At the PBEsol level, CsRbCuAuCl6 in I-4m2 shows an energy of mixing ΔE_mix (reference states: Cs2CuAuCl6 and Rb2CuAuCl6, both in space group I4/mmm) of 0.916 meV/atom.